First-principles data

Crystal  Case  Functional  Remark  Adsorption energy before reaction (negative if bound) [eV]  Reaction energy (from the separated reactants to the separated products) [eV]  Reaction energy (from the separated reactants to the adsorbed products, before desorption) [eV]  Desorption energy of the gaseous product [eV]
α-cristobalite SiO2(101) with 4.9 single silanols per nm²  reaction O-GeF3* + H2O → O-GeF2(OH)* + HF (co-reactant's ligand exchange; following O-H* + GeF4 → O-GeF3* + HF; the grafted Ge is bonded to one O of the surface), 1.63 nm² cell  RPBE//r²SCAN+rVV10  not checked against measurements  -0.18  0.15  -0.17  0.32